Compound; Symmetry; Case; Method; Mean separation of the defect's boron atom from 3 neighbouring oxygen atoms [Å]
MgO; Fm-3m; complex formed by a Ti atom occupying a Mg lattice site and a B atom occupying a Mg lattice site, charge +1, C1 symmetry; RPBE at r²SCAN's lattice; 1.418